DFT results

Crystal; Symmetry; Method; Result
In2AlN2; Pm; DFT (r2SCAN); E_f -0.64 eV/atom
Sc2GaO4; P2_1/c; DFT (r2SCAN); computed energy gap 3.69 eV